First-principles data

Ga vacancy near the SiO2/GaN(1-100) interface, in GaN, 4.3 Å from interface 2, bonded to 4 N atoms | TASK (remark: one site in one model; shallow levels aren't counted; the defect moves or rebonds away from this site) | lowest-energy charge state with the Fermi level at the GaN valence band edge: 3 e | q (EF at GaN CBM): -3 e